Compound & Space group & System & Theory & Remark & Result \\
\hline
2H-aluminum phosphide & - & ε_biax = -1% in the (0001) plane & PBEsol & - & ΔE vs. the undeformed cell 2.461 meV/atom; mean in-plane stress (negative in compression) -1.941 GPa \\
CaGe3S4 & Pm & -1.2% biaxial strain in the (010) plane & LDA & doubtful: the cells may differ in a second way, such as a distortion that only some of them made, so their differences needn't come from the stated change & ΔE vs. the undeformed cell -2.712 meV/atom \\
AlB2N3 & P63mc & -1.5% biaxial strain in the (0001) plane & r2SCAN & - & ΔE vs. the undeformed cell 8.110 meV/atom; mean in-plane stress (negative in compression) -11.44 GPa \\
cinnabar (mercury sulfide) & - & ε_biax = -1.6% in the (11-20) plane & LDA & - & ΔE vs. the undeformed cell 2.663 meV/atom; mean in-plane stress (negative in compression) -1.232 GPa \\
Mg2C & Fm-3m & +1.5% biaxial strain in the (110) plane & r2SCAN & - & ΔE vs. the undeformed cell 4.201 meV/atom; mean in-plane stress (negative in compression) 3.276 GPa \\
RhCdTlCl₆ & #149 & ε_biax = +1% in the (10-10) plane & SCAN+rVV10 & - & ΔE vs. the undeformed cell 0.215 meV/atom; mean in-plane stress (negative in compression) 0.304 GPa \\
L12 Rh₃Ta & #221 & uniaxial strain ε = -1.2% along [001] & PET-OMAD-S (machine-learned potential) & - & ΔE vs. the undeformed cell 1.929 meV/atom; uniaxial tensile stress (negative in compression) -3.573 GPa \\
Sn₂ZnHgSb₄ & #82 & shear strain of +3% between the [110] and [001] directions & PET-OMat-S (machine-learned potential) & - & ΔE vs. the undeformed cell 2.237 meV/atom; shear component of the stress tensor 0.715 GPa \\
Mg5Se2Te3 & I-4m2 & +1.6% uniaxial strain along [001] & TM & - & ΔE vs. the undeformed cell 0.429 meV/atom; uniaxial tensile stress (negative in compression) 0.299 GPa \\
10H-silicon carbide & #156 & +1% biaxial strain in (10-10), no Poisson relaxation & PET-OMat-S (machine-learned potential) & - & ΔE vs. the undeformed cell 3.574 meV/atom; mean in-plane stress (negative in compression) 5.317 GPa \\
Lu₄Ba₃O₉ & #155 & ε_biax = -2% in the (0001) plane & PBEsol & doubtful: two programs disagree under PBEsol & ΔE vs. the undeformed cell 10.53 meV/atom \\
chalcopyrite CuBSe₂ & - & +1.5% biaxial strain in (001), no Poisson relaxation & rVV10 & - & ΔE vs. the undeformed cell 4.562 meV/atom; mean in-plane stress (negative in compression) 2.712 GPa \\
zinc sulfide (ZnS) & #156 & -1.5% biaxial strain in (10-10), no Poisson relaxation & PBEsol & - & ΔE vs. the undeformed cell 5.121 meV/atom; mean in-plane stress (negative in compression) -2.937 GPa \\
1T-hafnium diselenide & - & uniaxial strain ε = +1% along [0001] & r2SCAN+D3(BJ) & - & ΔE vs. the undeformed cell 0.204 meV/atom; uniaxial tensile stress (negative in compression) 0.338 GPa \\
Ga7AlS8 & P3m1 & -0.5% uniaxial strain along [11-20] & PET-MAD-S 1.6+D3(BJ) (machine-learned potential) & - & ΔE vs. the undeformed cell 0.159 meV/atom; uniaxial tensile stress (negative in compression) -0.516 GPa \\
Al₂BAs₃ & #44 & ε_biax = -0.5% in the (100) plane & r2SCAN & - & ΔE vs. the undeformed cell 0.671 meV/atom; mean in-plane stress (negative in compression) -1.108 GPa \\
SnHgCu₂S₄ & #121 & ε_biax = -0.75% in the (001) plane & MACE-MPA-0 (machine-learned potential) & - & ΔE vs. the undeformed cell 0.451 meV/atom; mean in-plane stress (negative in compression) -0.442 GPa \\
Ca2AuGa3 & Cm & -2.4% uniaxial strain along [001] & MACE-MPA-0 (machine-learned potential) & - & ΔE vs. the undeformed cell 2.496 meV/atom; uniaxial tensile stress (negative in compression) -1.544 GPa \\
rutile tin dioxide & #136 & +3.6% biaxial strain in (110), no Poisson relaxation & r2SCAN & - & ΔE vs. the undeformed cell 49.28 meV/atom; mean in-plane stress (negative in compression) 16.97 GPa \\
B7P2As3Sb2 & R3m & +3.6% biaxial strain in the (11-20) plane, other dimensions held & PBEsol & doubtful: two programs disagree under PBEsol & ΔE vs. the undeformed cell 37.41 meV/atom \\
GeSiC₂ & #187 & uniaxial strain ε = +0.5% along [1-100] & PET-OMAD-S+D3(BJ) (machine-learned potential) & - & ΔE vs. the undeformed cell 0.369 meV/atom; uniaxial tensile stress (negative in compression) 1.898 GPa \\
Rb₂TeS₂ & #36 & +3% biaxial strain in (001), no Poisson relaxation & PET-OMAD-S+D3(BJ) (machine-learned potential) & - & ΔE vs. the undeformed cell 8.904 meV/atom; mean in-plane stress (negative in compression) 1.538 GPa \\
ZnO & R3m & +4.5% uniaxial strain along [0001], other dimensions held & Tersoff (force field) & - & ΔE vs. the undeformed cell 15.97 meV/atom; uniaxial tensile stress (negative in compression) 9.491 GPa \\
Si4GeSn3 & Cmm2 & +3% biaxial strain in the (001) plane & PET-MAD-S 1.6 (machine-learned potential) & - & ΔE vs. the undeformed cell 14.09 meV/atom; mean in-plane stress (negative in compression) 2.879 GPa \\